Calculated properties

compound  symmetry  case  functional  calculated Kane parameter E$_p$ for the transition across the lowest direct bandgap [eV]
trigonal Li$_2$AlO$_2$F  P-3m1, #164  gap: HSE06, wavelength: 589, thickness: 500  r2SCAN meta-GGA  8.56